Computed values

yttrium zinc sulfide Y₆ZnS₄ (space group Cmcm, no. 63)
functional: r2SCAN meta-GGA
bulk modulus B0: 83 GPa

yttrium nickel silicide YNi₄Si (space group Cmmm, no. 65)
functional: r2SCAN meta-GGA
bulk modulus B0: 169 GPa